As7Cu20NbO40 (P1) / r2SCAN+U / bulk elastic modulus 90 GPa
CrMn2AlB4 (Pmmm), no spin / DFT-r2SCAN / bulk elastic modulus 269 GPa
AlLi5O8Si2 (C2) / r2SCAN+rVV10 / bulk elastic modulus 85 GPa
AgAsGeSe (R3m) / DFT-r2SCAN / bulk elastic modulus 58 GPa